Calculated properties

InAlP2 (P-4m2) with Sn on 12.5% of the In sites (1.4×10²¹ cm⁻³), ordered alloy, periodic array of neutral dopants, at the undoped r2SCAN lattice, no spin-orbit coupling by LAK on r2SCAN geometries (remark: not checked against measurements; its carriers are neither clearly free nor bound) → Sn-projected weight of the conduction-band edge 11 %, difference in conduction band edge energy between spin channels (minority minus majority) 0.047 eV
GaN (P63mc) with Sn on 1.39% of the N sites (6.1×10²⁰ cm⁻³), periodic array of neutral dopants, at the undoped r2SCAN lattice, no spin-orbit coupling by TASK on r2SCAN geometries (remark: not checked against measurements) → Sn-projected weight of the conduction-band edge 0.5 %, difference in conduction band edge energy between spin channels (minority minus majority) 0.008 eV